First-principles data

crystal; case; theory; remark; segregation energy at the most stable site, relative to the most stable site in bulk Ru (negative = bound) [eV]
Ag-decorated (10-12)[1-210] symmetric tilt grain boundary in hcp Ru; segregant areal density 1.46 nm^-2; DFT-r2SCAN; this method missed its lab check; -0.64